Computed values

DFT-LDA gives a neutral Se monovacancy (next to 3 Sn) in trigonal SnNbSe₄ (P3̄m1, #164) (24-site supercell) a density of states within about 0.4 eV of the Fermi energy of 0.418 states/eV per atom.